formula	symmetry	theory	magnetization M [μ_B/atom]
Ca2PtGa	P21/m	r²SCAN	0.06
Rb4Ce3USe8	R-3m	r2SCAN+rVV10	0.38
MnInZrTe3	Cmcm	r2SCAN+rVV10	0.00
Y7Cu2Te2	Imm2	r²SCAN	0.00
InRuO4	P2/c	r²SCAN	0.00
Hf4MnGa3	Pmm2	r²SCAN	0.00
CrSnS2	C2/m	r²SCAN	0.00
Bi2CoSbO8	Cmmm	r2SCAN+U	0.00
MgZr2Zn3	P4/mmm	r²SCAN	0.14
Cu2FeF9	P-3m1	r2SCAN+U	0.00
La2Pa2O7	Fd-3m	r²SCAN	0.00
MnRhAs	P4/nmm	r²SCAN	0.00
CsCu2SnCl8	P-1	r2SCAN+rVV10	0.00
Na2PdP	Cmcm	r²SCAN	0.10
Ba3CuTc2O9	C2/m	r²SCAN	0.00
Nb2Fe3Co	P63/mmc	r²SCAN	1.48
Rb2LiTiCl6	C2/m	r2SCAN+U+rVV10	0.00
Ti4CoIn3	P4/mmm	r²SCAN	0.12
MgTiNi14	P4/mmm	r²SCAN	0.49
Na2BaMnF6	R3	r2SCAN+U	0.50
MoI3	P63/mcm	r2SCAN+U+rVV10	0.00
TiTaZn4	F-43m	r²SCAN	0.00
V4Rh2Pt3	C2/m	r²SCAN	0.00
YbRhF6	Fm-3m	r²SCAN	0.12